First-principles data

DFT-r2SCAN predicts that tetragonal Rb2KAcF8 (I-4m2) has a theoretical band gap of 0.00 eV. DFT-r2SCAN predicts that rhombohedral La6HfO12 (R-3) has a formation energy of -3.46 eV per atom. DFT-r2SCAN gives tetragonal Sr3AlSbO7 (I4mm) an elastic constant (C11) of 278 GPa, an elastic constant (C12) of 74.7 GPa, an elastic constant (C13) of 79.8 GPa, an elastic constant (C33) of 132 GPa, an elastic constant (C44) of 76.2 GPa and an elastic constant (C66) of 104 GPa. DFT-r2SCAN gives orthorhombic Sc2Pd8P (Immm) a reflectance (450 nm) of 48 %, a reflectance (550 nm) of 50 %, a reflectance (633 nm) of 48 % and a reflectance (650 nm) of 48 %. DFT-r2SCAN gives Co3NiB4 (Pm) an absorption of a small sphere in water (400 to 700 nm) of 17 μm²/μm³ and an absorption of a small sphere in water (700 to 1350 nm) of 3.4 μm²/μm³. DFT-r2SCAN predicts that the Mössbauer signal from 121Sb nuclei in orthorhombic Gd2InSbO7 (Imma) has an isomer shift against InSb (Sb) of 8.05 mm/s, a quadrupole coupling (Sb) of -5.12 mm/s, a field gradient Vzz (Sb) of 11.7 ×10²¹ V/m² and a field gradient's asymmetry (Sb) of 0.37. DFT-r2SCAN gives Y2RhPt3Ge4 (P-4m2) a unscreened plasma energy of free electrons of 4.46 eV, a least unscreened plasma energy over polarisations of 4.22 eV, a lowest plasmon of 17.07 eV, a plasmonic quality −ε1/ε2 at 633 nm of 0.24, a sunlight absorbed by an opaque piece of 44 % and a daylight through a 10 nm film of 32 %. DFT-r2SCAN predicts that hexagonal CePdSn (P-62m) has a nearest neighbours (Pd–Sn) of 2.82 Å and a nearest neighbours (Ce–Pd) of 3.10 Å. r²SCAN+rVV10 predicts that Rb4Y3SbS8 (R-3m) has a nearest neighbours (Y–S) of 2.76 Å, a nearest neighbours (Sb–S) of 2.77 Å and a nearest neighbours (Rb–S) of 3.29 Å. DFT-r2SCAN predicts that monoclinic TlCuTc2O8 (C2/m) has an elastic constant (C46) of 2.9 GPa. DFT-r2SCAN predicts that monoclinic Sc6Sb2As3Te (C2/m) has a mean Bader charge (Sc) of 1.63 e, a mean Bader charge (Sb) of -1.56 e, a mean Bader charge (As) of -1.78 e and a mean Bader charge (Te) of -1.31 e. DFT-HSE06 predicts that CaCm2H8 (Immm) has a theoretical least direct gap of 1.71 eV and a theoretical band gap with spin-orbit coupling of 0.88 eV. DFT-r2SCAN gives Fe4ZnAl (Cmcm) a nearest neighbours (Fe–Fe) of 2.44 Å, a nearest neighbours (Fe–Al) of 2.50 Å and a nearest neighbours (Fe–Zn) of 2.53 Å. DFT-r2SCAN gives RhPt6Al (P4/mmm) a field gradient Vzz (Rh) of 1.67 ×10²¹ V/m², a field gradient's asymmetry (Rh) of 0.00, a field gradient Vzz (Al) of -0.45 ×10²¹ V/m², a field gradient's asymmetry (Al) of 0.00, a quadrupole coupling size (Al) of 1.59 MHz and a highest NQR line (Al) of 0.478 MHz. DFT-r2SCAN gives hexagonal HfZrGeC (P-6m2) a nearest neighbours (Hf–C) of 2.27 Å, a nearest neighbours (Zr–C) of 2.32 Å, a nearest neighbours (Hf–Ge) of 2.85 Å and a nearest neighbours (Zr–Ge) of 2.89 Å. r²SCAN+rVV10 gives trigonal CsBaInCl6 (P-31c) a formation energy of -2.13 eV per atom. DFT-r2SCAN predicts that CsPa2O6 (Fd-3m) has a states at the Fermi level per eV per atom of its element (Pa 6d) of 0.015, a states at the Fermi level per eV per atom of its element (Pa 5f) of 0.22 and a states at the Fermi level per eV per atom of its element (O 2p) of 0.72. r²SCAN + spin-orbit coupling predicts that C2HCsN8 (Pc) has a r2SCAN gap with the coupling of 4.18 eV. DFT-r2SCAN gives cubic Sr2BiNbO6 (Pn-3) a formation energy of -2.65 eV per atom. r²SCAN+rVV10 gives triclinic YVSe2S2 (P-1) a hole mass (at 12° from b) of 0.55 m_e, a hole mass (at 7° from [101]) of 2.4 m_e and a hole mass (at 17° from [10−1]) of 4.5 m_e. r²SCAN shifted to the HSE06 gap predicts that tetragonal GdYO2Te (I4mm) has a refractive index at 589 nm (across c) of 2.85 and a refractive index at 589 nm (along c) of 2.49. DFT-r2SCAN predicts that cubic HoPt2 (Fd-3m) has a bulk modulus of 184 GPa. r²SCAN+rVV10 predicts that Tl2PbHfSe4 (C2/c) has a theoretical least direct gap of 1.66 eV and a theoretical band gap with spin-orbit coupling of 0.53 eV. DFT-r2SCAN predicts that rhombohedral RbBa2Os3O12 (R-3m) has a plasma frequency of 0.89 eV, a rms Fermi velocity of 2.18 ×10⁵ m/s, a resistivity times mean free path of 143 ×10⁻¹⁶ Ω m², a lowest plasma frequency of 0.16 eV, a highest plasma frequency of 1.08 eV and a resistivity times mean free path along best axis of 96.9 ×10⁻¹⁶ Ω m².